Computed values

Calculations on tetragonal CaFeC (P4$_2$/nnm, No. 134) with DFT (r2SCAN) yield a D$_{calc}$ of 3.63 g cm⁻³, a decomposition energy ΔE$_d$ (compound minus competing phases) of 326 meV atom⁻¹, a cohesive energy of the solid of 4.62 eV per atom and an electronic DOS g(E$_F$) of 0.40 per eV per atom. Calculations on rhombohedral Cu$_5$AlO$_4$ (R$\bar{3}$m, No. 166) with DFT (r2SCAN) yield a D$_{calc}$ of 5.95 g cm⁻³, a decomposition energy ΔE$_d$ (compound minus competing phases) of 49 meV atom⁻¹ and a cohesive energy of the solid of 4.62 eV per atom. Experiment gives BaZnSnSe4 (orthorhombic) a density of 5.081 g/cm³ (calculated from X-ray cell). With DFT (r2SCAN), we obtain for tetragonal BaZnSnSe$_4$ (P4/nbm, No. 125) a D$_{calc}$ of 4.98 g cm⁻³, a decomposition energy ΔE$_d$ (compound minus competing phases) of -6 meV atom⁻¹ and a cohesive energy of the solid of 3.56 eV per atom. Calculations on monoclinic CoScVS$_4$ (Cm, No. 8) with r²SCAN+rVV10 yield a D$_{calc}$ of 3.88 g cm⁻³, a decomposition energy ΔE$_d$ (compound minus competing phases) of 94 meV atom⁻¹ and a cohesive energy of the solid of 5.08 eV per atom. With r²SCAN+rVV10, we obtain for tetragonal RhVS$_4$ (P4$_1$, No. 76) a D$_{calc}$ of 4.44 g cm⁻³, a decomposition energy ΔE$_d$ (compound minus competing phases) of 56 meV atom⁻¹ and a cohesive energy of the solid of 4.63 eV per atom. With DFT (r2SCAN), we obtain for orthorhombic CmNi (Cmcm, No. 63) a D$_{calc}$ of 12.59 g cm⁻³, a decomposition energy ΔE$_d$ (compound minus competing phases) of -23 meV atom⁻¹, a cohesive energy of the solid of 4.53 eV per atom and an electronic DOS g(E$_F$) of 0.58 per eV per atom. Calculations on orthorhombic Y$_3$ScCu$_4$Ge$_2$Si$_2$ (Cmc2$_1$, No. 36) with r²SCAN+rVV10 yield a D$_{calc}$ of 6.00 g cm⁻³, a decomposition energy ΔE$_d$ (compound minus competing phases) of 26 meV atom⁻¹, a cohesive energy of the solid of 5.02 eV per atom and an electronic DOS g(E$_F$) of 0.16 per eV per atom. Calculations on the barium lanthanum tantalum oxide BaLaTaO5 (P21/c, monoclinic) with DFT (r2SCAN) yield a D$_{calc}$ of 7.30 g cm⁻³ and a cohesive energy of the solid of 6.97 eV per atom. With DFT (r2SCAN), we obtain for double perovskite La$_2$MgSnO$_6$ a D$_{calc}$ of 6.61 g cm⁻³, a decomposition energy ΔE$_d$ (compound minus competing phases) of -13 meV atom⁻¹ and a cohesive energy of the solid of 6.06 eV per atom. With DFT (r2SCAN), we obtain for triclinic Ba$_3$MoOSe$_4$ (P$\bar{1}$, No. 2) a D$_{calc}$ of 5.02 g cm⁻³, a decomposition energy ΔE$_d$ (compound minus competing phases) of 88 meV atom⁻¹ and a cohesive energy of the solid of 4.73 eV per atom. With DFT (r2SCAN), we obtain for orthorhombic Co$_4$Rh$_5$Pt (Amm2, No. 38) a D$_{calc}$ of 12.03 g cm⁻³, a decomposition energy ΔE$_d$ (compound minus competing phases) of 46 meV atom⁻¹, a cohesive energy of the solid of 5.19 eV per atom and an electronic DOS g(E$_F$) of 0.73 per eV per atom. In experiments on Sb2Se3 (Pnma), the density is 5.81 g/cm³ (orthorhombic, 298 K) and the cohesive energy is 2.82 eV per atom (heats of formation). Calculations on antimonselite (Sb$_2$Se$_3$) with r²SCAN+rVV10 yield a D$_{calc}$ of 5.74 g cm⁻³, a decomposition energy ΔE$_d$ (compound minus competing phases) of -51 meV atom⁻¹ and a cohesive energy of the solid of 3.03 eV per atom. Experimentally, BaMoO4 (I41/a) has a density of 4.975 g/cm³ (scheelite). Calculations on scheelite-type BaMoO$_4$ with DFT (r2SCAN) yield a D$_{calc}$ of 4.91 g cm⁻³, a decomposition energy ΔE$_d$ (compound minus competing phases) of -116 meV atom⁻¹ and a cohesive energy of the solid of 5.93 eV per atom. Calculations on YWN3 (Cc) with DFT (r2SCAN) yield a D$_{calc}$ of 5.26 g cm⁻³ and a cohesive energy of the solid of 6.34 eV per atom. With DFT (r2SCAN), we obtain for orthorhombic MnPdGe$_2$ (Pmc2$_1$, No. 26) a D$_{calc}$ of 8.08 g cm⁻³, a decomposition energy ΔE$_d$ (compound minus competing phases) of 39 meV atom⁻¹, a cohesive energy of the solid of 4.03 eV per atom and an electronic DOS g(E$_F$) of 0.36 per eV per atom. With DFT-PBEsol, we obtain for tetragonal Sc$_2$V$_2$SnGe (I4mm, No. 107) a D$_{calc}$ of 5.93 g cm⁻³, a decomposition energy ΔE$_d$ (compound minus competing phases) of 147 meV atom⁻¹ and an electronic DOS g(E$_F$) of 1.21 per eV per atom. With DFT (r2SCAN), we obtain for monoclinic Al$_2$Si (P2$_1$/m, No. 11) (spin-unpolarized) a D$_{calc}$ of 2.54 g cm⁻³, a cohesive energy of the solid of 3.85 eV per atom and an electronic DOS g(E$_F$) of 0.30 per eV per atom. Calculations on hexagonal LaHg$_2$ (P6/mmm, No. 191) with DFT (r2SCAN) yield a D$_{calc}$ of 11.27 g cm⁻³ and an electronic DOS g(E$_F$) of 0.69 per eV per atom. Calculations on rhombohedral TiNb$_4$S$_8$ (R3m, No. 160) with DFT (r2SCAN) yield a D$_{calc}$ of 4.79 g cm⁻³, a decomposition energy ΔE$_d$ (compound minus competing phases) of -18 meV atom⁻¹, a cohesive energy of the solid of 5.58 eV per atom and an electronic DOS g(E$_F$) of 0.08 per eV per atom. With r²SCAN+U, we obtain for tetragonal TiNb$_2$O$_6$ (P4$_2$/mnm, No. 136) a D$_{calc}$ of 5.36 g cm⁻³, a decomposition energy ΔE$_d$ (compound minus competing phases) of 34 meV atom⁻¹ and an electronic DOS g(E$_F$) of 0.18 per eV per atom. Calculations on monoclinic Zr$_4$TaB$_2$ (P2$_1$/m, No. 11) with DFT (r2SCAN) yield a D$_{calc}$ of 7.93 g cm⁻³, a decomposition energy ΔE$_d$ (compound minus competing phases) of 40 meV atom⁻¹, a cohesive energy of the solid of 6.60 eV per atom and an electronic DOS g(E$_F$) of 0.53 per eV per atom. Calculations on trigonal BiPtTiO$_6$ (P312, No. 149) with r²SCAN+rVV10 yield a D$_{calc}$ of 8.32 g cm⁻³, a decomposition energy ΔE$_d$ (compound minus competing phases) of 79 meV atom⁻¹ and a cohesive energy of the solid of 5.12 eV per atom. Calculations on tetragonal Sr$_3$Ti$_2$VN$_6$ (P4/nmm, No. 129) with DFT (r2SCAN) yield a D$_{calc}$ of 4.79 g cm⁻³, a decomposition energy ΔE$_d$ (compound minus competing phases) of 46 meV atom⁻¹, a cohesive energy of the solid of 5.51 eV per atom and an electronic DOS g(E$_F$) of 0.12 per eV per atom. With DFT (r2SCAN), we obtain for orthorhombic Ca$_2$InGaON$_2$ (Pnma, No. 62) a D$_{calc}$ of 4.89 g cm⁻³ and a cohesive energy of the solid of 4.38 eV per atom.